First-principles data

Q: What does rev-vdW-DF2 give for h-BN (P6$_3$/mmc)?
A: The lowest optical phonon at the zone centre (negative if imaginary) is 36.04 cm⁻¹.

Q: What does PET-OMat-S (machine-learned potential) give for RuFe (R-3m) (remark: not the ground state)?
A: The lowest optical phonon at the zone centre (negative if imaginary) is 108.9 cm⁻¹.

Q: What does PBE give for beta-BiKS$_2$?
A: The lowest optical phonon at the zone centre (negative if imaginary) is 64.12 cm⁻¹, the mean electronic relative permittivity is 7.498 and the long-wavelength refractive index (mean over directions) is 2.738.

Task: estimate the PET-MAD-S 1.6 (machine-learned potential) result for ordered Ga$_{0.5}$Al$_{1.5}$BN$_3$ (P3m1).
Answer: lowest optical phonon at the zone centre (negative if imaginary) 103.7 cm⁻¹

Task: estimate the PET-MAD-S 1.6 (machine-learned potential) result for ordered Ta$_{0.5}$Nb$_{0.5}$C (P-6m2).
Answer: lowest optical phonon at the zone centre (negative if imaginary) 104.3 cm⁻¹

Q: What does MACE-MPA-0 (machine-learned potential) give for PbLi$_4$Se$_2$I$_2$ (P4/mmm)?
A: The lowest optical phonon at the zone centre (negative if imaginary) is 15.09 cm⁻¹.

Experimentally, unstrained HfS2 (P-3m1) has an electronic permittivity of 6.2 (in the basal plane, infrared reflectivity) and a refractive index of 2.49.
Q: What does PBE+D3(BJ) give for 1T-HfS$_2$ (P-3m1) (+2% uniaxial strain along [1-100])?
A: The lowest optical phonon at the zone centre (negative if imaginary) is 147.1 cm⁻¹, the mean electronic relative permittivity is 8.822 and the long-wavelength refractive index (mean over directions) is 2.970.

Task: estimate the PET-OMat-S (machine-learned potential) result for Al$_{10}$TiW (P312).
Answer: lowest optical phonon at the zone centre (negative if imaginary) 135.3 cm⁻¹

Q: What does vdW-DF-C09 give for α-Ti (P63/mmc) (-2.4% biaxial strain in the (0001) plane)?
A: The lowest optical phonon at the zone centre (negative if imaginary) is 120.9 cm⁻¹.

Q: What does LDA give for GaSb-I (+1% uniaxial strain along [111])?
A: The lowest optical phonon at the zone centre (negative if imaginary) is 226.6 cm⁻¹.

Task: estimate the PET-OMAD-S (machine-learned potential) result for ordered SnS$_{1.25}$Se$_{0.25}$Te$_{0.5}$ (Cm).
Answer: lowest optical phonon at the zone centre (negative if imaginary) 50.19 cm⁻¹

Task: estimate the optB88-vdW result for graphite (C) (P6$_3$/mmc) (+1% biaxial strain in the (0001) plane, other dimensions held).
Answer: lowest optical phonon at the zone centre (negative if imaginary) 65.65 cm⁻¹

Task: estimate the PET-MAD-S 1.6 (machine-learned potential) result for ordered Ge$_{0.5}$Si$_{2.5}$N$_4$ (I-4).
Answer: lowest optical phonon at the zone centre (negative if imaginary) 222.4 cm⁻¹

Q: What does GFN1-xTB (tight binding) give for a sheet of GaN?
A: The lowest optical phonon at the zone centre (negative if imaginary) is 141.7 cm⁻¹.

Task: estimate the PET-MAD-S 1.6+D3(BJ) (machine-learned potential) result for Al4Te2SeS (P3m1).
Answer: lowest optical phonon at the zone centre (negative if imaginary) 23.15 cm⁻¹

Q: What does MACE-MPA-0 (machine-learned potential) give for tetrataenite (FeNi) (+3% uniaxial strain along [001], other dimensions held)?
A: The lowest optical phonon at the zone centre (negative if imaginary) is 152.8 cm⁻¹.